First-principles data

SrNi₅As₃ (space group Cmcm), neutral Ni-site vacancy, 8f (0, 0.19, 0.57), under nickel-rich growth conditions
functional: DFT (r2SCAN)
ΔE_f: 0.44 eV

inverse spinel Mg₂SnO₄ (space group Imma), neutral Mg-site vacancy, 4c site (0.25, 0.25, 0.25), under Mg-rich conditions
functional: DFT (r2SCAN)
ΔE_f: 9.50 eV

CaFeO2 (space group P-421m), neutral Fe vacancy, Fe-rich
functional: r2SCAN+U
ΔE_f: 2.29 eV

Cd2TeSe (space group P3m1), neutral Se vacancy, Se-rich
functional: r2SCAN+rVV10
ΔE_f: 3.00 eV